{"formula": "strontium nickel oxide (SrNiO2)", "sg": "P212121, orthorhombic", "xc": "r2SCAN", "bulk elastic modulus [GPa]": 71}